Task: estimate the HSE06 result for substitutional germanium on the silicon site adjacent to a silicon-on-nitrogen antisite defect in beta-Si3N4 (charge +2, spin 1/2, on the N site with 3 Si at a mean 1.74 Å, about Cs symmetry, nucleus: N with 3 Si at 1.73 to 1.74 Å, 3.32 Å from the atom with the most spin, mean of 2 alike).
Answer: ¹⁴N HFC principal value Aii (lowest in magnitude) 10.9 MHz, principal component of A(¹⁴N) with the second-largest magnitude 11.3 MHz, largest-magnitude principal value of the ¹⁴N hyperfine tensor 16.3 MHz and core-polarization correction to the ¹⁴N Fermi-contact hyperfine coupling -1.22 MHz

Q: What does rev-vdW-DF2 on r²SCAN+rVV10 geometries give for a single NO molecule on suspended graphene with one H-terminated nanopore (one six-atom ring missing, one H on each of 6 rim atoms) (chemisorbed) (remark: bonds of the sheet break open; the molecule pulls one of the sheet's atoms from its place; one such state, which may not be the lowest)?
A: The total magnetization is 0.98 μB.

Q: What does r2SCAN give for a substitutional boron dopant adjacent to a substitutional antimony dopant in diamond-cubic Ge (at the measured lattice, charge 0, atom: Sb with 1 B at 2.33 Å and 3 Ge at 2.65 Å, part of the defect)?
A: The net Bader charge on Sb in the ground state is 0.10 e.

Task: estimate the rev-vdW-DF2 result for OH adsorbed on CH2CHCH2-precovered Ir(111) with 2.9 CH2CHCH2 per nm² (1.03 nm² cell).
Answer: minimum adsorbate–surface O–Ir distance 2.01 Å and adsorbate O–H bond length 0.97 Å

Q: What does HSE06 give for substitutional zirconium on the silicon site adjacent to interstitial copper in alpha-quartz SiO2 (charge +2, spin 1/2, about C1 symmetry, nucleus: Si with 4 O at 1.59 to 1.66 Å, 2.82 Å from the atom with the most spin) (remark: the isotropic part lacks core polarization)?
A: The weakest principal silicon-29 hyperfine coupling is 1.69 MHz, the ²⁹Si principal hyperfine coupling constant (intermediate in magnitude) is 2.67 MHz and the largest-magnitude principal value of the ²⁹Si hyperfine tensor is 3.63 MHz.

Q: What does ωB97M-V//ωB97X-D3(BJ) give for the gas-phase dissociation Zr(tBu)(OMe)3⁻ → Zr(tBu)(OMe)2 + OCH3⁻ (remark: not checked against measurements; the ion is at best metastable)?
A: The reaction energy for dissociation at 0 K is 3.21 eV.

Task: estimate the HSE06 ΔSCF on r²SCAN+rVV10 geometries result for a Zr atom (in C7H10NZr; bonded to N and 6 C, and to 2 O of the surface) of the adsorbed product of the step O-Zr(C5H5)(NMe2)2* → O-Zr(C5H5)(NMeCH2)* + HNMe2 (earlier: ZrCp(NMe2)3 binds at O-H and loses NMe2 as HNMe2) on hydroxylated monoclinic ZrO2 (-111) facet with 4.5 μ-OH groups per nm² (coverage 0.75 per nm²) (remark: its lab check passed, but had no case like this; its calibration, in a metal, may not carry over; the product may have lower forms; less sure for a transition metal in a compound).
Answer: Zr 3d5/2 core ionization energy (relative to the vacuum level of the surface with no adsorbate, calibrated using one experimental peak) 184.76 eV

Q: What does HSE06+D3(BJ)//r²SCAN+rVV10 give for a 2-atom rhenium nucleus on the clean GaAs(110) surface (lowest form found, unreacted with the surface) (remark: the same calculation in r2SCAN+rVV10 missed its lab check; may include a change of the surface itself; an atom lies within the surface; rests on an intact structure that is metastable against reacting with the surface; the flat form isn't level)?
A: The Eb = [n E_adatom/slab − E_cluster/slab − (n − 1) E_slab]/n is 0.71 eV, the energy required to detach a single atom from the cluster onto the bare surface as an isolated adatom is 1.42 eV and the energy released per atom on forming the adsorbed cluster from free gas-phase atoms (positive if exothermic) is 4.16 eV.

Q: What does HSE06 give for substitutional mercury on the gallium site in β-Ga2O3 (C2/m, no. 12) (charge +1, spin 1, on the Ga site with 6 O at a mean 2.00 Å, about Cs symmetry, nucleus: O with 3 Ga at 1.89 to 2.08 Å and 1 Hg at 2.20 Å, 2.2 Å from the atom with the most spin, mean of 2 alike)?
A: The oxygen-17 hyperfine interaction tensor eigenvalue closest to zero is -4.81 MHz, the ¹⁷O principal hyperfine coupling constant (middle by magnitude) is -4.88 MHz, the principal component of A(¹⁷O) with the largest absolute value is -55.1 MHz and the core spin-polarisation contribution to A_iso(¹⁷O) is 14.2 MHz.

Task: estimate the RPBE//r²SCAN+rVV10 result for the reaction Hf* + 4 F* + HCOOH(g) → Hf vacancy + HfF3(HCOO)(g) + HF(g) at a top Hf atom (originally bonded to 6 F) on amorphous form of HfOF2 (1.39 nm² cell) (remark: r2SCAN+rVV10 missed its lab check on which materials etch; one site of one small amorphous model).
Answer: overall ΔE per removed atom 1.17 eV

Task: estimate the r²SCAN with HSE06 band edges result for interstitial nickel in Ga3AlP4 (P-43m, no. 215) (an ordered alloy, in the growth that favours it most, with chemical potentials relative to the elements of -0.47 eV for Ni) (remark: a lower state may be missing; the defect may not keep this charge in a larger cell; not checked against measurements).
Answer: defect formation energy of the -1 charge state for EF at the valence band edge 4.41 eV

Task: estimate the r²SCAN molecular dynamics result for the recoil ejection of F from the surface of initially bare Al(110), then modified (added F: 1.1 per nm²) (kick along the outward normal to the F atom, which has 1 F-Al bond to the surface and is outermost, 0.90 nm² cell at 0 K) (remark: this method missed its lab check on differences between elements' cohesive energies; the fragment may still share charge with the slab where its flight was stopped; from the kinematics of one elastic head-on hit from behind, so not a sputtering threshold).
Answer: He ion energy required to give the threshold recoil in a head-on elastic collision 11.4 eV, Ne ion energy required to give the threshold recoil in a head-on elastic collision 6.57 eV, Ar ion energy required to give the threshold recoil in a head-on elastic collision 7.52 eV, Kr ion energy required to give the threshold recoil in a head-on elastic collision 10.9 eV, Xe ion energy required to give the threshold recoil in a head-on elastic collision 14.9 eV and incident e⁻ energy at the onset of ejection by direct momentum transfer 54.0 keV

Q: What does ωB97M-V with measured sublimation enthalpies give for the reaction Ru(acac)3(g) + 27/10 SiH4(g) → Ru(s) + 27/10 SiH3OC(CH3)(CHC(CH3)(O))(g) + 3/10 CO2(g) + 6/5 CH4(g) (acac: acetylacetonate) (remark: this method missed its lab check)?
A: The ΔHr at 298 K is -3.03 eV.

Task: estimate the LAK on r²SCAN geometries result for an In atom (bonded to 6 O at 2.09 to 2.24 Å) in amorphous oxide of In and Ga in the atomic ratio 3:1 (defect-free, quenched sample 8) (remark: such values missed their lab check, which had only other elements; a learned potential made the glass).
Answer: C_Q(¹¹⁵In) -159 MHz

Task: estimate the PBEsol ΔSCF on HSE06 geometries result for an Al atom (bonded to 5 O at 1.77 to 1.94 Å; 2.3 Å from the defect's centre; 2.1 Å into the amorphous Al2O3 from the interface) at interstitial H (charge +1; 1.9 Å into the amorphous Al2O3 from the interface) in a stack of amorphous HfO2/amorphous Al2O3 heterostructure (remark: atoms' shifts narrowly missed their lab check; one small model of the interface; the frozen core made Al's shifts 12% off in test molecules).
Answer: defect-induced shift in the Al 2p binding energy of the same atom 0.71 eV, initial-state component of the Al 2p CLS vs. the same atom in the defect-free cell 0.70 eV and ΔEB^final(Al 2p), screening term only, vs. the same atom without the defect 0.01 eV

Task: estimate the r2SCAN result for Te-site-doped CdTe (F-43m) with 9.0×10²⁰ I atoms per cm³ (6.25% of that sublattice) (periodic array of neutral dopants, at the undoped r2SCAN+rVV10 lattice, no spin-orbit coupling) (remark: the same calculation in HSE06 missed its lab check; the sampled k-points may miss some valleys).
Answer: Fermi level with the valence band maximum set to zero 2.349 eV, absorption-edge blueshift 1.276 eV, electron optical effective mass 0.374 m_0 and bare plasma energy 1.82 eV

Task: estimate the r²SCAN+rVV10 result for the etch step *OH + *OH → *O + H2O(g) (H2O forming from OH and a neighbouring OH; once the site has reacted with 2 HBr) on pristine bixbyite In2O3(111) (1.78 nm² cell).
Answer: out-of-plane dipole change per cell at the transition state (relative to the surface before reaction, positive outwards) -0.14 e Å, highest occupied eigenvalue of the reacted slab, referenced to the vacuum level, with no gas-phase products present -6.87 eV, vacuum-referenced energy of the slab's lowest unoccupied state after reaction and desorption of any volatile product -5.48 eV and post-reaction outward dipole of the simulation cell minus that of the pre-reaction surface (any gas-phase product excluded) -0.42 e Å

Task: estimate the transition-state theory with Eckart tunneling on PBE0-D3(BJ)//ωB97X-D3(BJ) result for the gas-phase ligand-exchange reaction Ti(CH3)Br3 + Al(CH3)3 → Ti(CH3)2Br2 + Al(CH3)2Br (remark: not checked against measurements; a lower saddle may exist; overstated, as the saddle lies below the reactants).
Answer: log₁₀ of the rate coefficient in cm³ molecule⁻¹ s⁻¹ at 100 °C in the high-pressure limit -15.3, log₁₀ of the rate coefficient in cm³ molecule⁻¹ s⁻¹ at 200 °C in the high-pressure limit -15.3, log₁₀ of the rate coefficient in cm³ molecule⁻¹ s⁻¹ at 300 °C in the high-pressure limit -15.3 and log₁₀ of the rate coefficient in cm³ molecule⁻¹ s⁻¹ at 400 °C in the high-pressure limit -15.2

Task: estimate the RPBE on rescaled r²SCAN geometries result for one additional N atom incorporated in an amorphous Ru50Ta50 matrix (in one cell, at the most stable site, with nearby atoms Ta 2.06, Ta 2.07, Ta 2.10, Ta 2.16, Ta 2.19 Å away, without zero-point energy) (remark: not checked against measurements; a most stable site has a host atom moved to another place, and a lower one may have been missed; a learned potential made the glass).
Answer: absorption energy per atom at the most stable site relative to N2 gas -1.50 eV

Task: estimate the PBE0-D4//rev-vdW-DF2 result for gaseous ZnC7H14O in the saturated vapor over solid Zn4(C5H9O)4(Et)4 (C5H9O has SMILES [O-]CC1CCC1) (molecular crystal, space group I41/a, 2 formula units per primitive cell) (remark: the same calculation in rev-vdW-DF2 missed its lab check on differences between like compounds; melting and decomposition are ignored; this method overstates metal-organics' vapor pressures, on average over tenfold).
Answer: mole fraction at the temperature giving a vapor pressure of 1 Torr 4e-05

Task: estimate the HSE06 + one-dimensional multiphonon theory result for substitutional magnesium on the silicon site adjacent to a native carbon interstitial in 4H-SiC (P63mc, no. 186) (on the quasi-cubic site of Si, net spin 1 μB at charge +1 and 0 μB at charge 0, in a metastable form at charge +1) (remark: near or past the s-wave limit, so it only shows fast capture; such values missed their lab check badly, and real capture can be far faster).
Answer: σp (direct multiphonon, 300 K, q = 0) 4.4e-14 cm², σp (direct multiphonon, 150 K, q = 0) 6.6e-14 cm², σp (direct multiphonon, 450 K, q = 0) 3.4e-14 cm², hole capture coefficient Cp at 300 K by direct multiphonon capture, initial charge state 0 4.1e-07 cm³/s and apparent activation energy Eσ for hole capture at charge 0, from the cross-section near 300 K -0.02 eV

Q: What does HSE06 on r²SCAN geometries give for a Ga atom (bonded to 4 O; 2.37 Å from the defect) at interstitial H (charge -1; as a hydroxyl; nearest metals Ga at 2.4 Å, Ga at 2.5 Å, Ga at 2.5 Å, In at 2.9 Å and Ga at 3.2 Å) in amorphous In-Ga oxide (In:Ga = 1:2) (remark: such values missed their lab check; a learned potential made the glass; metals trap two of the electrons, and in HSE06 such forms are almost never as stable as charge +1)?
A: The ⁷¹Ga quadrupolar coupling constant C_Q is 22.2 MHz.

Q: What does r²SCAN on HSE06 geometries give for substitutional palladium on the aluminum site in α-Al2O3 (R-3c, no. 167) (charge -1, spin 1, about C3 symmetry, nucleus: O with 4 Al at 1.82 to 2.01 Å, 4.22 Å from the atom with the most spin, mean of 3 alike) (remark: in a test radical the isotropic part was over 25% off the all-electron value)?
A: The a_iso(¹⁷O) is -2.45 MHz and the anisotropic ¹⁷O hyperfine coupling constant b (A∥ = a + 2b) is -0.55 MHz.

Q: What does ωB97M-V/SMD//B3LYP-D4 give for the GeF3-NHGe(OH)3 + H3PO4 reaction in water (Ge–N cleavage, cluster model of an oxidized Ge nitride surface) (3 further explicit waters, etchant at 1 mol/L, associative path) (remark: this method missed its lab check; no saddle was found, so a constrained structure stands in for it)?
A: The E_elec rel. to isolated reactants (TS1, Ge-O formation/H transfer) is -50.0 kJ/mol.